At the r²SCAN level, ZrGaSi [Cmcm] shows a formation energy per atom of -0.6 eV atom⁻¹. According to r²SCAN+rVV10, orthorhombic Pt1 Rb2 Se2 [Immm] has a shear elastic modulus of 18 GPa and an E-modulus of 45 GPa. At the r²SCAN level, Ra4TiO6 [R-3c] (remark: with most of the surface rearranged) shows an equilibrium crystal shape (ECS) flatness of 1. According to r²SCANh, monoclinic Ag1 Ge22 Mg1 O46 [P2/m] (remark: the magnetic order is undecided) has a max. atomic moment of 0.52 μB and a spontaneous magnetization of 0.02 T.